P-4m2 Si3Ge with 2.5×10²⁰ N atoms/cm³ occupying 2.08% of the Ge positions, ordered alloy, periodic array of neutral dopants, at the undoped r2SCAN lattice, a competing form, site symmetry -42m
functional: r²SCAN
remark: not checked against measurements
energy relative to the preferred form with site symmetry m: 0.28 eV
avg. NN bond length at the N atom: 2.038 Å
displacement of the N atom from its ideal lattice site: 0.00 Å